Computed values

1. Hg4Mg2Se3Te3 (P1), neutral Mg monovacancy (next to 3 Se and 1 Te), 36-atom cell, from the pure elements: r²SCAN formation energy E_f 4.08 eV
2. AlIr7 (Fm-3m), neutral Ir on the Al site, 32-atom cell, Al-rich: rev-vdW-DF2 (remark: doubtful: it includes the strain energy of another functional's geometry) formation energy E_f 2.18 eV
3. Zn4CdMgS6 (R3m), neutral Cd monovacancy, 48-atom cell, from the pure elements: PBEsol (remark: doubtful) formation energy E_f 3.46 eV
4. MgB2S4 (I4/m), neutral B monovacancy, 56-atom cell, from the pure elements: r2SCAN+D3(BJ)-ATM (remark: doubtful) formation energy E_f 4.43 eV
5. Ru6NbTa2Ti3 (P-3m1), neutral Nb on the Ru site (next to 1 Nb, 3 Ta and 4 Ti), 36-atom cell, from the pure elements: r2SCAN+D3(BJ)-ATM+SOC formation energy E_f 0.00 eV
6. AlZn4Cu3Y2 (P-4m2), neutral Cu on the Zn site (site 1 of 3), 40-atom cell, from the pure elements: r²SCAN formation energy E_f 0.43 eV
7. FeTiSi (P-62m), neutral Ti monovacancy, 27-atom cell, from the pure elements: r²SCAN formation energy E_f 3.41 eV
8. Ni4YSb2 (P4_2/mnm), neutral Sb on the Y site, 28-atom cell, from the pure elements: PBEsol formation energy E_f 3.99 eV
9. Ba2Au5Ge3 (P-4m2), neutral Au vacancy (site 2 of 4), 30-atom cell, from the pure elements: PET-MAD-S 1.6 (machine-learned potential) formation energy E_f 0.54 eV
10. ordered WS0.5Se1.5 (Pmm2), neutral W monovacancy (site 3 of 4), 24-atom cell, from the pure elements: PET-OMat-S+D3(BJ) (machine-learned potential) formation energy E_f 5.01 eV
11. SnAl3Nb12 (Pmmm), neutral Al on the Nb site (site 2 of 5), 32-atom cell, from the pure elements: optPBE-vdW (remark: doubtful: it includes the strain energy of another functional's geometry) formation energy E_f -0.26 eV
12. SnGeSi12 (R3m), neutral O interstitial, 56-atom cell, from the pure elements: MACE-MPA-0 (machine-learned potential) (remark: doubtful) formation energy E_f -2.59 eV
13. Ti4Pb2O9F2 (C2/m), neutral Ti monovacancy (next to 1 F and 5 O), 34-atom cell, from the pure elements: MACE-MPA-0 (machine-learned potential) formation energy E_f 13.20 eV
14. TcSi (P213), neutral Si vacancy, 32-atom cell, Tc-rich: PET-MAD-S 1.6 (machine-learned potential) formation energy E_f 1.65 eV
15. Pt2Ta (Immm), neutral interstitial H, 27-atom cell, Ta-rich: PBEsol formation energy E_f 0.43 eV
16. ordered CdS0.8Se0.2 (R-3m), neutral Cd monovacancy (site 1 of 3), 30-atom cell, from the pure elements: PET-MAD-S 1.6 (machine-learned potential) formation energy E_f 2.85 eV